Computed values

* orthorhombic Sc3SiC3 (Cmcm): r2SCAN mean Bader basin volume (Sc) 10.1 Å³, mean Bader basin volume (Si) 10.9 Å³, mean Bader basin volume (C) 17.2 Å³
* CuMnSn2Se5 (Cmc21): r2SCAN mean Bader basin volume (Cu) 14.0 Å³, mean Bader basin volume (Mn) 11.3 Å³, mean Bader basin volume (Sn) 22.5 Å³, mean Bader basin volume (Se) 28.1 Å³
* hexagonal chromium tantalum sulfide CrTa4S8 (P63/mmc): r2SCAN mean Bader basin volume (Cr) 9.9 Å³, mean Bader basin volume (Ta) 13.1 Å³, mean Bader basin volume (S) 21.3 Å³
* monoclinic Na2Ge3P3 (C2/m): r2SCAN mean Bader basin volume (Na) 10.4 Å³, mean Bader basin volume (Ge) 21.6 Å³, mean Bader basin volume (P) 31.7 Å³
* tetragonal SrIrAl intermetallic (P4/nmm): r2SCAN mean Bader basin volume (Sr) 20.8 Å³, mean Bader basin volume (Ir) 40.1 Å³, mean Bader basin volume (Al) 7.0 Å³
* rhombohedral CrSiSe3 (R-3): r²SCAN+rVV10 mean Bader basin volume (Cr) 11.1 Å³, mean Bader basin volume (Si) 10.4 Å³, mean Bader basin volume (Se) 29.5 Å³
* YAu3Al3 (P21/m): r2SCAN mean Bader basin volume (Y) 15.3 Å³, mean Bader basin volume (Au) 30.0 Å³, mean Bader basin volume (Al) 8.6 Å³
* monoclinic rubidium thallium bromide RbTl3Br6 (P21/c): r²SCAN+rVV10 mean Bader basin volume (Rb) 28.6 Å³, mean Bader basin volume (Tl) 28.2 Å³, mean Bader basin volume (Br) 38.8 Å³
* orthorhombic yttrium nickel iridium silicide YNiIr2Si2 (Imma): r2SCAN mean Bader basin volume (Y) 14.3 Å³, mean Bader basin volume (Ni) 12.7 Å³, mean Bader basin volume (Ir) 21.3 Å³, mean Bader basin volume (Si) 10.7 Å³
* filled skutterudite NdRu4P12: r2SCAN mean Bader basin volume (Nd) 17.9 Å³, mean Bader basin volume (Ru) 15.0 Å³, mean Bader basin volume (P) 15.4 Å³
* Hf2CoZn (P4/mmm): r2SCAN mean Bader basin volume (Hf) 15.3 Å³, mean Bader basin volume (Co) 18.1 Å³, mean Bader basin volume (Zn) 18.7 Å³
* monoclinic cesium oxide CsO2 (C2/m): r2SCAN mean Bader basin volume (Cs) 36.0 Å³, mean Bader basin volume (O) 17.1 Å³
* MnTi4S8 (C2/m): r2SCAN mean Bader basin volume (Mn) 11.1 Å³, mean Bader basin volume (Ti) 9.0 Å³, mean Bader basin volume (S) 25.0 Å³
* orthorhombic CmPoCl (Pnma): r²SCAN+rVV10 mean Bader basin volume (Cm) 20.7 Å³, mean Bader basin volume (Po) 38.3 Å³, mean Bader basin volume (Cl) 23.6 Å³
* orthorhombic strontium iron osmium oxide Sr4FeOsO8 (Cmmm): r²SCAN+U mean Bader basin volume (Sr) 16.5 Å³, mean Bader basin volume (Fe) 7.2 Å³, mean Bader basin volume (Os) 10.2 Å³, mean Bader basin volume (O) 13.8 Å³
* rhombohedral SrRhZn2 intermetallic (R-3m): r2SCAN mean Bader basin volume (Sr) 21.1 Å³, mean Bader basin volume (Rh) 27.7 Å³, mean Bader basin volume (Zn) 18.9 Å³
* orthorhombic strontium aluminum germanide Sr4Al3Ge (Pmm2): r2SCAN mean Bader basin volume (Sr) 23.5 Å³, mean Bader basin volume (Al) 39.8 Å³, mean Bader basin volume (Ge) 45.4 Å³
* monoclinic Pd6ZnIn3 intermetallic (P21/m): r2SCAN mean Bader basin volume (Pd) 17.3 Å³, mean Bader basin volume (Zn) 11.9 Å³, mean Bader basin volume (In) 15.4 Å³
* monoclinic C8H8Cu2N8 (P21/c): r²SCAN+rVV10 mean Bader basin volume (Cu) 13.8 Å³, mean Bader basin volume (C) 9.8 Å³, mean Bader basin volume (N) 13.8 Å³, mean Bader basin volume (H) 5.9 Å³
* monoclinic V2Te3Se (Pm): r²SCAN+rVV10 mean Bader basin volume (V) 11.0 Å³, mean Bader basin volume (Te) 32.4 Å³, mean Bader basin volume (Se) 27.4 Å³
* rhombohedral Ni5Sb(PO4)6 (R3): r²SCAN+U mean Bader basin volume (Ni) 9.0 Å³, mean Bader basin volume (Sb) 8.7 Å³, mean Bader basin volume (P) 2.8 Å³, mean Bader basin volume (O) 14.8 Å³
* SrCu2Al9 (I41/amd): r2SCAN mean Bader basin volume (Sr) 18.6 Å³, mean Bader basin volume (Cu) 20.7 Å³, mean Bader basin volume (Al) 16.1 Å³
* orthorhombic rhodium hafnium germanide Rh2HfGe (Cmcm): r2SCAN mean Bader basin volume (Rh) 18.1 Å³, mean Bader basin volume (Hf) 12.8 Å³, mean Bader basin volume (Ge) 14.2 Å³
* tetragonal Ca5AgIn4 intermetallic (P4/mmm): r2SCAN mean Bader basin volume (Ca) 15.5 Å³, mean Bader basin volume (Ag) 36.7 Å³, mean Bader basin volume (In) 40.6 Å³
* HfTa4Mo5 (P4/mmm): r2SCAN mean Bader basin volume (Hf) 14.6 Å³, mean Bader basin volume (Ta) 15.6 Å³, mean Bader basin volume (Mo) 18.5 Å³
* Y2Rh5Ga2Bi (P4/mbm): r2SCAN mean Bader basin volume (Y) 14.5 Å³, mean Bader basin volume (Rh) 19.8 Å³, mean Bader basin volume (Ga) 12.3 Å³, mean Bader basin volume (Bi) 21.9 Å³
* Li3Ce2AgS6 (C2/m): r2SCAN mean Bader basin volume (Li) 3.9 Å³, mean Bader basin volume (Ag) 18.4 Å³, mean Bader basin volume (Ce) 18.2 Å³, mean Bader basin volume (S) 29.5 Å³
* monoclinic Ni2PdPt6 intermetallic (C2/m): r2SCAN mean Bader basin volume (Ni) 10.3 Å³, mean Bader basin volume (Pd) 14.2 Å³, mean Bader basin volume (Pt) 16.0 Å³
* trigonal rubidium nickel iron fluoride RbNiFeF6 (P312): r²SCAN+U mean Bader basin volume (Rb) 26.9 Å³, mean Bader basin volume (Ni) 9.0 Å³, mean Bader basin volume (Fe) 7.3 Å³, mean Bader basin volume (F) 15.6 Å³
* orthorhombic CaSc2Ga4 intermetallic (Immm): r2SCAN mean Bader basin volume (Ca) 14.0 Å³, mean Bader basin volume (Sc) 13.2 Å³, mean Bader basin volume (Ga) 26.3 Å³
* tetragonal barium palladium phosphide Ba4PdP2 (I-42d): r²SCAN+rVV10 mean Bader basin volume (Ba) 28.3 Å³, mean Bader basin volume (Pd) 37.6 Å³, mean Bader basin volume (P) 39.0 Å³
* triclinic platinum gold fluoride PtAuF6 (P-1): r2SCAN mean Bader basin volume (Pt) 12.2 Å³, mean Bader basin volume (Au) 18.5 Å³, mean Bader basin volume (F) 13.4 Å³